First-principles data

Crystal  Space group  Case  Theory  Remark  Result
SrIr$_{4}$Ge$_{6}$  No. 121  (001) facet, slab: large  RPBE  -  DFT-RPBE adsorption energy E$_{ads}$ of H -0.57 eV; CO adsorption energy (RPBE) -1.57 eV; DFT-RPBE adsorption energy of atomic hydrogen minus that of CO 1.00 eV
Ta$_{4}$NiAl  No. 125  (211) facet, no spin  r²SCAN  -  work function φ 4.34 eV
Tc2FeSn3  Cmmm  -  r²SCAN  -  cell volume per atom 19.9 Å^3/atom
Sb$_{3}$AsTe$_{6}$  No. 160  -  r2SCAN+rVV10  -  modulus of rigidity 21 GPa; Young's modulus E 51 GPa
Rb$_{2}$Sn(SeO$_{4}$)$_{2}$  No. 166  -  r²SCAN  -  B$_{0}$ 43 GPa
GdCu$_{6}$O$_{8}$Cl  No. 225  -  r2SCAN+U  -  B$_{0}$ 151 GPa
Ac2TlGe2  P4/mbm  -  RPBE  -  DFT-RPBE adsorption energy E$_{ads}$ of N -0.42 eV
Ac$_{2}$InTe  No. 123  (001) facet  r²SCAN  -  E$_{surf}$ 0.53 J m-2
Mg$_{16}$Ti$_{7}$GeO$_{32}$  No. 5  (001) facet  r²SCAN  -  E$_{surf}$ 1.25 J m-2
PtGe$_{2}$  No. 58  (110) facet  RPBE  -  work function φ 4.21 eV
Ta$_{5}$Ru$_{3}$  No. 65  -  r²SCAN  -  density 15.53 g/cm^3; energy relative to the most stable decomposition products 14 meV/atom; atomization energy per atom 7.69 eV per atom; density of states at the Fermi level 0.50 per eV per atom
Y3Ni  Pnma  (010) surface  r²SCAN  -  H adsorption energy (r2SCAN) -1.19 eV; N adsorption energy (r2SCAN) -2.59 eV; r2SCAN adsorption energy of H relative to that of N 1.40 eV
CrVO3  R3c  (10-14) surface  r2SCAN+U+rVV10  -  E$_{surf}$ 1.94 J m-2
Gd$_{3}$Hg$_{5}$  No. 63  (111) facet  r²SCAN  on (111), next to Gd  r2SCAN dissociative adsorption energy of NH$_{3}$ (adjacent fragments) -1.15 eV
ScV$_{2}$O$_{6}$  No. 11  -  r2SCAN+U  -  calculated min. direct gap 0.80 eV
alpha-NaVO3  C2/c  -  a fit to the RPA's screening (on r2SCAN's bands)  -  inverse screening length 1.30 Å⁻¹
CuCrP$_{2}$Te$_{6}$  No. 5  (001) facet  r2SCAN+rVV10  -  ionisation energy 4.90 eV
Rb$_{2}$SnSi$_{3}$O$_{9}$  No. 176  -  r2SCAN+rVV10  -  density 4.07 g/cm^3; energy relative to the most stable decomposition products -56 meV/atom; atomization energy per atom 5.75 eV per atom
Li2HgSiO4  Pmn21  -  r²SCAN  -  cell volume per atom 11.2 Å^3/atom
LiBaP  No. 194  (10$\bar{1}$0) facet  r2SCAN+rVV10  -  ionisation energy 3.22 eV
spinel MgSc2Se4  Fd-3m  -  r²SCAN  -  density 4.10 g/cm^3; energy relative to the most stable decomposition products -6 meV/atom; atomization energy per atom 4.67 eV per atom
TlIn26P27  F-43m  -  DD-r2SCANH with spin-orbit coupling  -  calculated E$_{g}$ 1.44 eV
marcasite-type RuN$_{2}$  -  dilute Hf solute  r²SCAN  -  Hf solution energy E$_{sol}$ -2.87 eV; enthalpy of solution of Hf at saturation 1.50 eV; lattice volume change per dissolved hafnium atom 5.9 Å3
Ca3Nb3B12F  P-62m  no spin  r²SCAN  -  cell volume per atom 10.5 Å^3/atom